vdW-DF3-opt1 predicts that orthorhombic RuBC (Amm2) (remark: doubtful: the cell and its end members may not have kept one structure) has a mixing energy relative to RuB2 and RuC2 in the Pmmn structure of 63.53 meV atom⁻¹.